When nitrogen trapped by the scandium vacancy in Al3Sc (scandium trialuminide) (Pm-3m) is calculated with r2SCAN+rVV10 on rescaled r2SCAN geometries (remark: not checked against measurements), the base-10 logarithm of the number of vacancies per host atom needed to bind half of the nitrogen atoms at 100 °C is -4.5, the base-10 logarithm of the number of vacancies per host atom needed to bind half of the nitrogen atoms at 400 °C is -2.9 and the base-10 logarithm of the number of vacancies per host atom needed to bind half of the nitrogen atoms at 800 °C is -2.1.

We ran DFT-r2SCAN on nitrogen trapped by the aluminum vacancy in IrAl (Pm-3m) (remark: not checked against measurements; the real crystal is probably full of vacancies, unlike this ideal one) and found that its base-10 logarithm of the number of vacancies per host atom needed to bind half of the nitrogen atoms at 100 °C is -2.5, its base-10 logarithm of the number of vacancies per host atom needed to bind half of the nitrogen atoms at 400 °C is -1.5 and its base-10 logarithm of the number of vacancies per host atom needed to bind half of the nitrogen atoms at 800 °C is -1.0.